Q: What does DFT (r2SCAN) give for Co substituting for Ga in wurtzite GaN [P63mc] (1 in 18)?
A: The net spin moment of the cell is 4 μB and the largest spin moment on one atom is 2.744 μB.

Task: estimate the optPBE-vdW result for a Si-on-Ge substitution (SiGe) (4-fold site) in CeIrGe3 [I4mm] (1-in-15 replacement).
Answer: net spin moment of the cell 3.363 μB and largest spin moment on one atom 0.663 μB

Q: What does PBEsol+SOC give for a neutral Si antisite on the Mn site (SiMn) (site 2 of 2) in Na2MnSiSe4 [P-4] (32 atoms/cell)?
A: The net spin moment of the cell is 4.999 μB, the largest spin moment on one atom is 4.198 μB and the largest orbital moment on one atom, in size is 0.017 μB.

Task: estimate the DFT-PBEsol result for a neutral native P interstitial (P_i) in In4N3P [Pm] (32 atoms/cell).
Answer: net spin moment of the cell 0.909 μB and largest spin moment on one atom 0.103 μB

Q: What does DFT (r2SCAN) give for a Fe-on-Co substitution (FeCo) (next to 9 Co and 3 Ni) in Co3PdNi [R3m] (Fe doping level: 4.76%) (remark: doubtful: differences from other cells or methods may come from unequal k-meshes, smearings or other settings)?
A: The net spin moment of the cell is 47.85 μB.

Task: estimate the hybrid DFT (HSE06) result for a Si-on-O substitution (SiO) in NaCl-type BaO (Si doping level: 3.7%).
Answer: net spin moment of the cell 2 μB and largest spin moment on one atom 0.463 μB

Task: estimate the DFT-PBEsol result for a N-on-P substitution (NP) in Pb3Mn3P2TeO14 [P321] (1-in-4 replacement) (remark: not the ground state).
Answer: net spin moment of the cell 30 μB and largest spin moment on one atom 4.052 μB

Task: estimate the BEEF-vdW result for a neutral In vacancy (VIn) (site 1 of 7) in In7GaAsSb7 [P1] (48 atoms/cell) (remark: doubtful: the moment doesn't fit the electron count, so bands are partly filled on this k-mesh).
Answer: net spin moment of the cell 0.692 μB and largest spin moment on one atom 0.045 μB